Computed values

YGaAl6N8 (space group P-42m), neutral N vacancy (next to 3 Al and 1 Ga), 32-atom cell, from the pure elements | LDA (remark: doubtful: it includes the strain energy of another functional's geometry) | defect formation enthalpy ΔHf 5.91 eV
MoNi14Ga (space group #123), neutral missing Ni atom (site 1 of 5), 32-atom supercell, referenced to the pure elements | r²SCAN | defect formation enthalpy ΔHf 1.31 eV
Cu2Cr3SbSe8 (space group #166), neutral missing Se atom (next to 3 Cr and 1 Cu), 28-atom supercell, referenced to the pure elements | r2SCAN+rVV10 (remark: doubtful: it includes the strain energy of another functional's geometry) | defect formation enthalpy ΔHf 2.62 eV
RhPd2Cu9 (space group #123), neutral missing Rh atom, 48-atom supercell, referenced to the pure elements | WC (remark: doubtful: it includes the strain energy of another functional's geometry) | defect formation enthalpy ΔHf 1.33 eV
ScPd12Sn3 (space group P4/mmm), neutral Sc-on-Pd antisite (site 3 of 5), 32-atom cell, from the pure elements | MACE-MPA-0 (machine-learned potential) | defect formation enthalpy ΔHf -0.56 eV
MoNCl3 (space group P-1), neutral Cl vacancy (site 4 of 6), 40-atom cell, from the pure elements | rVV10 | defect formation enthalpy ΔHf 1.89 eV
RhPt2Zn (space group I4/mmm), neutral Pt vacancy, 32-atom cell, from the pure elements | r²SCAN | defect formation enthalpy ΔHf 1.71 eV
Zr2Co6B (space group #225), neutral Zr-on-Co antisite, 36-atom supercell, referenced to the pure elements | PBEsol | defect formation enthalpy ΔHf 1.77 eV
WMo3STe7 (space group #8), neutral missing Te atom (site 1 of 7), 24-atom supercell, referenced to the pure elements | LDA (remark: doubtful: it includes the strain energy of another functional's geometry) | defect formation enthalpy ΔHf 3.05 eV
Co3Pd (space group #123), neutral Co-on-Pd antisite, in the palladium-rich limit, using a cell of 32 atoms | PBEsol | defect formation enthalpy ΔHf -0.10 eV
TaRuCoGa (space group #216), neutral Ru-on-Co antisite, 32-atom supercell, referenced to the pure elements | r²SCAN | defect formation enthalpy ΔHf -0.75 eV
Sn4GeSe10 (space group #164), neutral missing Se atom (site 5 of 5), 45-atom supercell, referenced to the pure elements | LDA (remark: doubtful: it includes the strain energy of another functional's geometry) | defect formation enthalpy ΔHf 1.29 eV
LaAl2Si2 (space group #164), neutral missing La atom, 45-atom supercell, referenced to the pure elements | r²SCAN (remark: doubtful) | defect formation enthalpy ΔHf 3.37 eV
U2N2Te (space group #164), neutral missing U atom, 30-atom supercell, referenced to the pure elements | BEEF-vdW (remark: doubtful: it includes the strain energy of another functional's geometry) | defect formation enthalpy ΔHf 3.69 eV
In4AlPSb4 (space group #8), neutral interstitial Cu atom, 30-atom supercell, referenced to the pure elements | vdW-DF3-opt2 (remark: doubtful: it includes the strain energy of another functional's geometry) | defect formation enthalpy ΔHf 1.42 eV
ScZrCu10 (space group #47), neutral missing Cu atom (site 4 of 5), 24-atom supercell, referenced to the pure elements | optPBE-vdW (remark: doubtful: it includes the strain energy of another functional's geometry) | defect formation enthalpy ΔHf 0.84 eV
Rb2TcF6 (space group #164), neutral missing Rb atom, 27-atom supercell, referenced to the pure elements | PET-MAD-S 1.6 (machine-learned potential) | defect formation enthalpy ΔHf 3.97 eV
ScNi2Al3 (space group #194), neutral missing Al atom (4-fold site), 48-atom supercell, referenced to the pure elements | AM05 (remark: doubtful: it includes the strain energy of another functional's geometry) | defect formation enthalpy ΔHf 1.90 eV
MgZn3Se3Te (space group #38), neutral Mg-on-Zn antisite (next to 2 Se and 2 Te), 32-atom supercell, referenced to the pure elements | r²SCAN | defect formation enthalpy ΔHf -0.93 eV
WTiSi3C5 (space group #156), neutral missing C atom (next to 3 Si and 1 W), 40-atom supercell, referenced to the pure elements | PBEsol | defect formation enthalpy ΔHf 1.33 eV
YNi2SiP (space group #107), neutral missing Si atom, 25-atom supercell, referenced to the pure elements | r²SCAN | defect formation enthalpy ΔHf 2.62 eV
Mg3Y3CuZnGa (space group #143), neutral interstitial C atom, 27-atom supercell, referenced to the pure elements | TM (remark: doubtful: it includes the strain energy of another functional's geometry) | defect formation enthalpy ΔHf 0.36 eV
Sc2Hf3NbN6 (space group #12), neutral missing N atom (site 1 of 2), 36-atom supercell, referenced to the pure elements | vdW-DF2 (remark: doubtful: it includes the strain energy of another functional's geometry) | defect formation enthalpy ΔHf 3.55 eV
HgZn3STe3 (space group #38), neutral missing Te atom (next to 4 Zn), 32-atom supercell, referenced to the pure elements | PBEsol | defect formation enthalpy ΔHf 2.96 eV